Simulation summary

Compound & Space group & Case & observed & Method & Remark & Result \\
\hline
Al2NP & Pmn21, no. 31 & - & - & PET-MAD-S 1.6 (machine-learned potential) & - & formation energy per atom -0.88 eV/atom \\
AlBP2 & R3m, no. 160 & - & - & r2SCAN-L & - & average volume per atom 16.0 Å³/atom \\
HfWSi2C4 & P3m1 & - & - & PET-OMAD-S (machine-learned potential) & doubtful: the cell is unstable against strain in DFT & C11 331.8 GPa; C12 107.7 GPa; C13 130.5 GPa; C33 382.0 GPa; C44 -59.57 GPa \\
Lu2NiZnSi2 & Pmm2 & - & - & PBEsol & doubtful: it relaxed to a cell whose proportions differ from the given one's by over 8% & polycrystalline longitudinal elastic wave velocity v_l 4.599 km s⁻¹; aggregate shear-wave velocity V_S 2.680 km s⁻¹; Debye temperature from elastic constants 345.1 K \\
KHClI & Pm, no. 6 & - & - & r²SCAN & - & ε_s 4.8 \\
Ag4Zn2Al & Cmmm & - & - & PBEsol & without LO-TO splitting & highest Γ-point phonon frequency 281 1/cm \\
Sn2SiGeO8 & I-4m2, no. 119 & - & - & HSE06 & - & formation energy per atom -1.83 eV/atom \\
CsNa2Bi & Pmmn, no. 59 & -1.5% [010] uniaxial strain & - & HSE06 & - & calculated energy band gap 0.37 eV \\
Na2AlInH8 & Amm2, no. 38 & - & - & PBEsol+SOC & doubtful & directional harmonic mean hole mass ⟨1/m_h*⟩⁻¹ 1.304 m_0 \\
Cd5ZnSeS3Te2 & Cm & - & - & r²SCAN & - & average volume per atom 28.0 Å³/atom \\
HfTi3C4 & Cmmm, no. 65 & - & - & PBEsol & - & average volume per atom 10.5 Å³/atom \\
AlGa2B2P5 & Imm2, no. 44 & - & - & SevenNet-0 (machine-learned potential) & - & average volume per atom 16.7 Å³/atom \\
Al2PSb & R3m, no. 160 & at a pressure of 4 GPa & - & HSE06 & - & calculated energy band gap 0.94 eV \\
Ga2AlAsBi2 & P3m1, no. 156 & lattice parameters set to Ga2AlAsSb2 values & - & PBEsol & - & N(E) within ~0.2 eV of E_F 0.088 states/eV per atom \\
Cd2Si2AsP3 & C2, no. 5 & lattice parameters set to Cd2Ge2AsP3 values & - & r²SCAN & - & lowest zone-center optical phonon frequency (negative if imaginary) 67.02 1/cm \\
10H-SiC & P3m1 & -0.5% uniaxial strain along [0001] & unstrained SiC (6H, P63mc): band gap 3.0 eV (300 K) & GFN1-xTB (tight binding) & - & calculated energy band gap 2.31 eV \\
SrCaNiGa & R3m & - & - & MS-B86bl & - & N(E) within ~0.2 eV of E_F 0.835 states/eV per atom; average v_F 4.009 10⁵ m/s \\
La2CoGaSb & P4/mmm, no. 123 & - & - & PBEsol & - & compression modulus 69 GPa \\
Au2AgIn & P4/mmm, no. 123 & - & - & PBEsol & - & N(E) within ~0.2 eV of E_F 0.342 states/eV per atom; average v_F 10.25 10⁵ m/s; G_H 14.39 GPa; polycrystalline Young's modulus (Hill) 41.42 GPa; C11 110.6 GPa; C12 106.2 GPa \\
Ta2Nb4AsP5 & Cm, no. 8 & - & - & PBEsol+DMFT & - & maximum dynamically screened moment of a d shell in the paramagnetic state 0.069 Bohr magnetons; largest equal-time local magnetic moment of any d shell 1.720 Bohr magnetons; quasi-particle mass in units of the bare band mass 1.053 \\
Sc3Mn2Zn & P4/mmm, no. 123 & - & - & r²SCAN & doubtful; without LO-TO splitting & highest Γ-point phonon frequency 213 1/cm \\
HgMg3Se4 & P-43m, no. 215 & - & - & PET-OMat-S (machine-learned potential) & - & G_H 14.55 GPa; polycrystalline Young's modulus (Hill) 39.27 GPa; C11 54.81 GPa; C12 37.80 GPa; C44 20.85 GPa; VRH Poisson's ratio 0.349 \\
A15 V3Sn & Pm-3n, no. 223 & -1% [110] uniaxial strain & - & r²SCAN & - & lowest zone-center optical phonon frequency (negative if imaginary) 90.94 1/cm \\
SrLa2S2H4 & I4/mmm, no. 139 & - & - & SOGGA & - & directional harmonic mean hole mass ⟨1/m_h*⟩⁻¹ 0.394 m_0; G_H 45.28 GPa; polycrystalline Young's modulus (Hill) 111.2 GPa; C11 147.7 GPa; C12 48.39 GPa \\